{"formula": "Nb3Pt2V3", "sg": "R32", "case": "(10-10) surface plane, 8.1 Å film", "xc": "MACE-MPA-0 (machine-learned potential)", "surface energy per unit area [J/m2]": 2.26}
{"formula": "BaCu2Te2", "sg": "Pnma", "case": "(0 1 0) surface plane, 8.8 Å film", "xc": "r2SCAN+D4", "surface energy per unit area [J/m2]": 0.55}